Calculated properties

Au3Cd2 (I4/mmm), at the lattice parameters of Au3Ag2; mBEEF; average DOS within approximately ±0.2 eV of the Fermi level: 0.278 states/eV per atom
Ti4Ru3Ag (Pmmm); hybrid DFT (HSE06); average DOS within approximately ±0.2 eV of the Fermi level: 0.501 states/eV per atom
OsPdAs (F-43m); LDA (VWN); average DOS within approximately ±0.2 eV of the Fermi level: 0.424 states/eV per atom; average band velocity magnitude at EF: 7.326 10⁵ m/s
Mg2Pd3Ga (P-3m1); DFT (LDA); average DOS within approximately ±0.2 eV of the Fermi level: 0.398 states/eV per atom
Ca2HfZrSb4 (P2/m); DFT-PBEsol; average DOS within approximately ±0.2 eV of the Fermi level: 0.221 states/eV per atom
IrCo7 (Fm-3m), at the lattice parameters of IrRh7; r²SCAN+rVV10; average DOS within approximately ±0.2 eV of the Fermi level: 0.665 states/eV per atom; electron spin polarization in an energy window around EF: -65.78 %; highest spin magnetic moment among all atomic sites: 2.108 μB
V2Mn (I4/mmm); DFT (r2SCAN); average DOS within approximately ±0.2 eV of the Fermi level: 0.454 states/eV per atom; average band velocity magnitude at EF: 5.130 10⁵ m/s
Cu3Si (P63/mmc); r²SCAN+SOC; average DOS within approximately ±0.2 eV of the Fermi level: 0.256 states/eV per atom
Pb2TeSe4S2 (C2); DFT (r2SCAN); average DOS within approximately ±0.2 eV of the Fermi level: 0.435 states/eV per atom
ditantalum silicide (I4/mcm); rMS-RPBEl; average DOS within approximately ±0.2 eV of the Fermi level: 0.540 states/eV per atom
CoInSi (P21/m); WC+SOC; average DOS within approximately ±0.2 eV of the Fermi level: 0.540 states/eV per atom
HfTi2Te6 (P-31m), (0001)-plane biaxial strain: -2%; rVV10; average DOS within approximately ±0.2 eV of the Fermi level: 0.505 states/eV per atom; half-trace of the in-plane stress tensor (compression negative): -1.670 GPa
Au2AgZn (P4/mmm); r²SCAN+rVV10; average DOS within approximately ±0.2 eV of the Fermi level: 0.261 states/eV per atom; average band velocity magnitude at EF: 11.32 10⁵ m/s
MoRu3 (P63/mmc); AM05; average DOS within approximately ±0.2 eV of the Fermi level: 0.915 states/eV per atom
CaAg4P2 (Cmmm), (001)-plane biaxial strain: -1.6%; r²SCAN+D3(BJ)-ATM; average DOS within approximately ±0.2 eV of the Fermi level: 0.226 states/eV per atom; ΔE vs. the undeformed cell: 4.043 meV atom⁻¹; half-trace of the in-plane stress tensor (compression negative): -2.320 GPa
LaRu2BGe2 (P4/mmm); vdW-DF-C09 (remark: doubtful: the average over energy may be far from the value at the Fermi level itself, and can even change the other way); average DOS within approximately ±0.2 eV of the Fermi level: 0.489 states/eV per atom
AgGaSSe (R3m); rVV10; average DOS within approximately ±0.2 eV of the Fermi level: 0.562 states/eV per atom
vanadium aluminium carbide (R-3m); r²SCAN+rVV10; average DOS within approximately ±0.2 eV of the Fermi level: 0.873 states/eV per atom; average band velocity magnitude at EF: 2.467 10⁵ m/s; energy difference ΔE with respect to the P63/mmc phase: 101.6 meV atom⁻¹
SrIrGe2 (R-3m), at the lattice parameters of SrNiGe2; DFT (r2SCAN); average DOS within approximately ±0.2 eV of the Fermi level: 0.442 states/eV per atom; average band velocity magnitude at EF: 5.141 10⁵ m/s; polarization-averaged intraband plasma energy: 4.394 eV; unscreened plasma energy in the basal plane: 5.200 eV; free-carrier plasma energy in the c direction: 1.958 eV; ⟨ρλ⟩ (orientational average): 16.06 10⁻¹⁶ Ω m²
LaNiCu2 (R3m); DFT (r2SCAN); average DOS within approximately ±0.2 eV of the Fermi level: 0.523 states/eV per atom; average band velocity magnitude at EF: 3.733 10⁵ m/s
VWO5 (Amm2), on the lattice of RuWO5; DFT (r2SCAN); average DOS within approximately ±0.2 eV of the Fermi level: 0.248 states/eV per atom; electron spin polarization in an energy window around EF: 89.44 %; highest spin magnetic moment among all atomic sites: 0.863 μB
VMoSi2 (Pmm2); DFT (LDA); average DOS within approximately ±0.2 eV of the Fermi level: 0.661 states/eV per atom; average band velocity magnitude at EF: 3.766 10⁵ m/s
TaPdCu (P-6m2); r²SCAN+rVV10; average DOS within approximately ±0.2 eV of the Fermi level: 0.675 states/eV per atom; average band velocity magnitude at EF: 4.877 10⁵ m/s; polarization-averaged intraband plasma energy: 6.031 eV; unscreened plasma energy in the basal plane: 5.559 eV; free-carrier plasma energy in the c direction: 6.878 eV; ⟨ρλ⟩ (orientational average): 7.998 10⁻¹⁶ Ω m²
Mo2Ru2CN (Imm2); HSE12s+SOC; average DOS within approximately ±0.2 eV of the Fermi level: 0.534 states/eV per atom